Computed values

With MACE-MPA-0 (machine-learned potential), we obtain for MgCdZn2O4 (space group I-4m2, no. 119) (biaxial ε∥ = +1%, (001) plane) a volume of 11.1 Å³/atom.
With DFT-LDA, we obtain for ZrNi2Cu3 (space group P6/mmm) a density of states within about 0.2 eV of the Fermi level of 0.532 states/eV per atom.
Calculations on In4AlP4As (space group Imm2) (+3% biaxial strain in the (010) plane) with HSE06 hybrid DFT yield a computed smallest direct gap of 1.130 eV, an energy relative to the unstrained cell of 19.36 meV/atom and a mean in-plane stress, positive in tension of 4.006 GPa.
Calculations on Mo2NiRh (space group Cmmm, no. 65) with SCAN yield a formation energy of -0.05 eV/atom.
With HISS, we obtain for Mg3CdPt4In4 (space group P-43m, no. 215) a volume of 21.2 Å³/atom.
Calculations on Ca2Ga3Si (space group Cm) with r²SCAN+D3(BJ) yield a density of states within about 0.2 eV of the Fermi level of 0.349 states/eV per atom.
With PET-OMat-S (machine-learned potential), we obtain for BaCdS2 (space group R-3m, no. 166) a lowest optical phonon at the zone centre (negative if imaginary) of 57.23 cm⁻¹.
Calculations on InAsO4 (indium arsenate) (space group Cmcm, no. 63) with r²SCAN+rVV10 yield a mean electron effective mass of 0.30 m_e.
Calculations on ScInS2 (space group R-3m, no. 166) with HSE03 yield a computed smallest direct gap of 2.018 eV and a hole mass (harmonic mean over directions) of 0.286 m_e.
Calculations on MoB3 (molybdenum triboride) (space group R-3m, no. 166) with LDA (VWN) yield a computed band gap of 0.00 eV.
Calculations on Zn2Si (space group R-3m, no. 166) with HSE06 hybrid DFT yield a formation energy of 0.26 eV/atom.
With vdW-DF-cx, we obtain for Cd3SeTe2 (space group P3m1) a formation energy of -0.37 eV/atom.
With PBE0, we obtain for Cs2PbCl5Br (space group I4mm) a computed band gap of 2.84 eV.
Calculations on FePt2Ni (space group P4/mmm) (-0.5% biaxial strain in the (001) plane) with PET-OMat-S (machine-learned potential) yield a volume of 13.6 Å³/atom.
With DFT (PBEsol), we obtain for WMoRu2 (space group P4/mmm) a bulk modulus of 318 GPa.
With Tersoff (force field), we obtain for zincblende Si0.5Ge0.5 (biaxial ε∥ = -1%, (110) plane) a volume of 21.0 Å³/atom.